Simulation summary

Crystal  Case  Theory  Cl-Sc distance of the newly formed bond in the product [Å]
ScF3(100), fivefold site  ligand transfer F* + SiCl4 → Cl* + SiFCl3, which hands Cl to a top Sc atom (originally bonded to 5 F), 1.62 nm² cell  r2SCAN+rVV10  2.66